gas-phase reaction Al(acac)3 + H2O → Al(OH)(acac)2 + Hacac, acac: acetylacetonato by ωB97M-V → transition-state imaginary wavenumber (magnitude) 879 cm⁻¹, O···H separation in the TS structure for the bond undergoing scission 1.306 Å, Al···O separation in the TS structure for the bond undergoing scission 2.285 Å, r‡(O···H), forming 1.147 Å, r‡(Al···O), forming 1.834 Å